First-principles data

LDA gives Al<sub>3</sub>AsSb<sub>2</sub> in P3m1, No. 156 a computed minimum vertical band gap of 0.232 eV.